Simulation summary

When Mn2IrRhCo2Al2 (P-4m2) is calculated with PBEsol+DMFT, the max. long-lived d moment (PM state) is 3.491 Bohr magnetons and the max. instantaneous d moment is 3.670 Bohr magnetons.
We ran PBEsol+DMFT on V2W3C2N3 (P3m1) and found that its max. long-lived d moment (PM state) is 0.084 Bohr magnetons and its max. instantaneous d moment is 1.711 Bohr magnetons.
When Zn substituting for Ni in BiNiF6 (R-3) (1 in 4) is calculated with PBEsol+DMFT, the max. long-lived d moment (PM state) is 1.753 Bohr magnetons and the max. instantaneous d moment is 1.825 Bohr magnetons.
We ran PBEsol+DMFT on NbTi2Te6 (C2/m) and found that its max. long-lived d moment (PM state) is 0.258 Bohr magnetons, its max. instantaneous d moment is 1.770 Bohr magnetons and its mass enhancement factor is 1.169.
When Mn2Fe2Pd3Ni (F222) is calculated with PBEsol+DMFT, the max. long-lived d moment (PM state) is 3.749 Bohr magnetons and the max. instantaneous d moment is 3.870 Bohr magnetons.
We ran PBEsol+DMFT on Ni incorporated on the Cu sublattice (Ni_Cu) in RhPtCuAl (F-43m) (1 in 8) and found that its max. long-lived d moment (PM state) is 0.679 Bohr magnetons and its max. instantaneous d moment is 1.131 Bohr magnetons.
We ran PBEsol+DMFT on V3Fe3Al2 (R3m) and found that its max. long-lived d moment (PM state) is 1.574 Bohr magnetons and its max. instantaneous d moment is 2.332 Bohr magnetons.
We ran PBEsol+DMFT on a (001)-oriented ScNiP surface (Pnma) (7.0 Å film) and found that its max. long-lived d moment (PM state) is 0.058 Bohr magnetons, its max. instantaneous d moment is 1.000 Bohr magnetons and its mass enhancement factor is 1.103.
When a neutral Fe vacancy (V_Fe) in FeNi2 (P-3m1) (27-atom cell) is calculated with PBEsol+DMFT, the max. long-lived d moment (PM state) is 2.249 Bohr magnetons and the max. instantaneous d moment is 2.604 Bohr magnetons.
When HfTi3Zr4O4 (P3m1) is calculated with PBEsol+DMFT, the max. long-lived d moment (PM state) is 0.082 Bohr magnetons, the max. instantaneous d moment is 1.516 Bohr magnetons and the mass enhancement factor is 1.116.
We ran PBEsol+DMFT on a neutral Sn vacancy (V_Sn) in Ag2CoSn3Se8 (R-3m) (28-atom cell) and found that its max. long-lived d moment (PM state) is 0.123 Bohr magnetons and its max. instantaneous d moment is 1.360 Bohr magnetons.
When Sc3RuPt2 (P-3m1) is calculated with PBEsol+DMFT, the max. long-lived d moment (PM state) is 0.117 Bohr magnetons, the max. instantaneous d moment is 1.439 Bohr magnetons and the mass enhancement factor is 1.049.